{"compound": "Si5C3Ge2", "space_group": "Cm", "system": "Al_Si (site 2 of 5), 1 in 15", "method": "PW91", "electronic DOS in a window of about ±0.4 eV centered on the Fermi energy [states/eV per atom]": 0.174}
{"compound": "Ga4Te2SeS", "space_group": "Cm", "system": "2D sheet, 2 layers", "method": "PBE+D3(BJ)", "remark": "doubtful", "ionization energy [eV]": 5.26}